At the DFT (PBE) level, ZrAl2 in P6/mmm, no. 191 shows an average v_F of 6.180 10⁵ m/s.
At the DFT (r2SCAN) level, L11 PtCu in R-3m (+4.5% uniaxial strain along [0001]) shows an average v_F of 8.585 10⁵ m/s, an energy difference ΔE with respect to the unstrained lattice of 20.85 meV atom⁻¹ and a uniaxial normal stress (compression negative) of 10.37 GPa.
At the DFT (PBE) level, hcp Mg (remark: doubtful) shows an average v_F of 9.209 10⁵ m/s.
At the revPBE level, LaIn3 in Pm-3m, no. 221 (remark: doubtful) shows an average v_F of 5.738 10⁵ m/s.